Calculated properties

Within r2SCAN+SOC, TiSnPtS₆ in Cm (remark: doubtful) is found to have a hole mass (harmonic mean over directions) of 0.566 m_e.